Simulation summary

monoclinic Ag3 Cu1 Pd4 (space group C2/m), gold atom occupying a silver lattice site (Au_{Ag}) (next to 4 Ag and 8 Pd), 1 in every 12 substituted / r2SCAN / lattice constant a: 5.572 Å / lattice constant b: 5.571 Å / lattice constant c: 8.386 Å / mean distance from the doped site to its 12 nearest neighbours: 2.826 Å / change in volume per atom: 0.081 %
monoclinic Al4 Ca2 Cu1 Pt1 (space group Pm) / r2SCAN / calculated band gap: 0.00 eV
Pt3Ge2Si2 (space group C2/m), (001) surface, 14.9 Å film / r2SCAN+SOC (remark: doubtful: it includes the strain energy of another functional's geometry) / surface energy: 1.27 J/m²
hexagonal As3 Ca5 (space group P63/mcm), tantalum atom occupying a calcium lattice site (Ta_{Ca}) (14-fold site), 1 in every 20 substituted / r2SCAN / density of states within about 0.4 eV of the Fermi level: 0.398 states/eV per atom
rhombohedral Au1 Cu3 In1 Sb1 (space group R3m) / LDA (remark: doubtful: it includes the strain energy of another functional's geometry) / formation energy: 0.07 eV per atom
tetragonal Ag1 Au1 Zr2 (space group P4mm), neutral zirconium-on-silver antisite defect (Zr_{Ag}), calculated in a cell of 32 atoms / HSE06 / density of states within about 0.4 eV of the Fermi level: 0.518 states/eV per atom
tetragonal Dy1 Ge2 Ni2 (space group I4/mmm) / HSE12 / magnetic moment: 1.04 μB per atom
trigonal Cr2 Fe1 O8 Sr1 (space group P-3m1), neutral oxygen vacancy (V_{O}) (1-fold site), 36 atoms per supercell, pure elements as reference / HSE06 (remark: doubtful: it includes the strain energy of another functional's geometry) / formation energy: 1.63 eV
Ga2PAs (space group Pmc21), neutral As vacancy (site 1 of 2), 32-atom cell / PBEsol (remark: doubtful) / net spin moment of the cell: 0.182 μB / largest spin moment on one atom: 0.020 μB
tetragonal C1 N2 Nb1 Ti2 (100) surface (space group I4mm), thickness t = 6.1 Å / PET-OMat-S (machine-learned potential) / surface energy: 2.64 J/m²
orthorhombic H2NiC2N4 (space group Pnnm), bismuth atom occupying a nickel lattice site (Bi_{Ni}), 1 in every 4 substituted / optB88-vdW / net spin moment of the cell: 5 μB / largest spin moment on one atom: 1.397 μB
rhombohedral calcium metagermanate (CaGeO3) (space group R-3), neutral germanium vacancy (V_{Ge}), calculated in a cell of 40 atoms / r2SCAN / largest spin moment on one atom: 0.575 μB